Crystal	Space group	Case	Functional	Result
Ba3Ru2P4	No. 15	-	DFT (r2SCAN)	ρ_calc 5.24 g/cm^3; energy relative to competing phases 21 meV per atom; atomization energy per atom 4.71 eV per atom; electronic DOS g(E_F) 0.25 per eV per atom
TcPd5	No. 12	double counting: fixed, bands: pbesol, kelvin: 600	PBEsol+DMFT at 600 K with a fixed double counting	magnetic-ion contribution to the states at the poorer edge of the DMFT gap (0 if there is no gap or a wide band sets it) 0.00 %
NaAuHfO3	C2/m	no spin	DFT (r2SCAN)	ρ_calc 8.79 g/cm^3; atomization energy per atom 5.59 eV per atom
Mg2TiO3	No. 71	-	r²SCAN+U	net magnetic moment μ 0.00 Bohr magnetons per atom